crystal	symmetry	theory	E_f [eV atom⁻¹]
HfNZr	P3m1	DFT-PBE	-1.19